Computed values

formula, symmetry, system, theory, remark, highest-frequency Γ mode without LO–TO splitting [cm-1]
Ga7P2Bi2Sb3, "R3m, no. 160", -, r2SCAN, without LO-TO splitting, 354
CsCl-type GaCo, -, -1% axial strain in the [001] direction, LDA, without LO-TO splitting, 252
Cd3MgSeTe3, "P3m1, no. 156", -, r2SCAN, without LO-TO splitting, 264
PdBaSiGe2, "I4mm, no. 107", +2% biaxial strain parallel to (100), MACE-MPA-0 (machine-learned potential), without LO-TO splitting, 243
Al5P3As2, Imm2, at 2 GPa, r2SCAN, without LO-TO splitting, 458
OsCaO4, "I41/a, no. 88", -, SevenNet-0 (machine-learned potential), without LO-TO splitting, 871
Pb2SbI, "R-3m, no. 166", -, r2SCAN, without LO-TO splitting, 108
PbGaTi4, "P-6m2, no. 187", -, HSE06, without LO-TO splitting, 307
Ga2In3P4Sb, "R3m, no. 160", +0.8% biaxial strain parallel to (0001), r2SCAN, without LO-TO splitting, 356
CsTiO6Cl, P312, +2.4% biaxial strain in the (0001) plane, r²SCAN+D3(BJ)-ATM, without LO-TO splitting, 738
CoCsS2, "Immm, no. 71", -2.4% axial strain in the [001] direction, PBEsol, without LO-TO splitting, 420
NbWV2Ge2, P4mm, -, PET-MAD-S 1.6 (machine-learned potential), without LO-TO splitting, 324
In5PSb4, R3m, -3% biaxial strain in the (0001) plane, MACE-MPA-0 (machine-learned potential), without LO-TO splitting, 284
AlIrRuTi, "F-43m, no. 216", -, PET-OMat-S (machine-learned potential), without LO-TO splitting, 313
LuSbSe, "I4/mmm, no. 139", -, r2SCAN, without LO-TO splitting, 172
SnIn5Sb3Te, "P1, no. 1", -3.6% axial strain in the [010] direction, PBEsol, without LO-TO splitting, 190
RhMoTa2, "P4/mmm, no. 123", -, PBEsol, "doubtful: differences from other cells or methods may come from unequal k-meshes, smearings or other settings; without LO-TO splitting", 243
Be2Cd2SSe3, "P3m1, no. 156", -, r2SCAN, without LO-TO splitting, 597
CuSr2S3, "Immm, no. 71", -, HSE12, without LO-TO splitting, 325
PtCo2Ni, "P4/mmm, no. 123", -, PBEsol, without LO-TO splitting, 250
V2Se, "P4/nmm, no. 129", -, rVV10, without LO-TO splitting, 317
Pb2Hg2Zn3Te7, R3m, -, r2SCAN, without LO-TO splitting, 169
Pt2Mo-type Ni2Mo, "Immm, no. 71", -, HSE06, without LO-TO splitting, 265
ScRbGeCl6, "P312, no. 149", -2.25% biaxial strain parallel to (10-10), MACE-MPA-0 (machine-learned potential), without LO-TO splitting, 283